DFT results

Crystal; Space group; Functional; Bulk modulus [GPa]
hexagonal Sc₂Ga; No. 194; r2SCAN meta-GGA; 78
monoclinic La₃Co₇B₂; No. 12; r2SCAN meta-GGA; 105
Pb4ScSb3O13; R3m; r2SCAN meta-GGA; 140
Ca6Mg3Al; P21/m; r2SCAN meta-GGA; 24